compound & case & theory & remark & magnitude of the difference between its faces' vacuum levels [eV] \\
\hline
slab model of the antipolar orthorhombic Pbca Hf$_{0.5}$Zr$_{0.5}$O$_{2}$ (001) surface (free-standing, 6 cation layers) & indices in the a, b, c = 10.0, 5.2, 5.1 Å setting, Hf/Zr alternating plane by plane, after adsorption of 2 HF per side per 53 Å² cell & LDA on r²SCAN+rVV10 geometries & not checked against measurements; sensitive to the arrangement of H & 0.00 \\
unsupported slab model of β-Ga$_{2}$O$_{3}$(010) built from 10 cation layers of the C2/m crystal & indices for (a, b, c) = (12.2, 3.0, 5.8) Å, 2 H$_{2}$O(ads) per 69 Å² on each side & r²SCAN+rVV10 & not checked against measurements; sensitive to the arrangement of H & 1.24 \\